DFT results

## atomic O adsorbed on Mo(110) precovered with 7.1 N per nm², 1.12 nm² cell
optB88-vdW//rev-vdW-DF2 results
remark: the same calculation in rev-vdW-DF2 missed its lab check on clean surfaces; the layer rearranges into a higher form than its reference, and a lower one may exist
formation energy w.r.t. H₂O(g) + H₂(g): -1.40 eV
adsorption energy penalty vs. the clean surface (positive = weaker binding): 0.51 eV

## atomic hydrogen adsorbed on rhodium (111) with CO preadsorbed at 5.7 per nm², in-plane cell area 1.57 nm²
r2SCAN+rVV10//rev-vdW-DF2 results
remark: the same calculation in rev-vdW-DF2 missed its lab check on clean surfaces; the slab's lower magnetic state isn't used
formation energy w.r.t. H₂ gas: -0.68 eV